{"compound": "TiRuSi(110) slab", "space_group": "Ima2", "system": "Ti termination above Ru, Ti and RuSi", "method": "r2SCAN", "work function Φ [eV]": 3.8}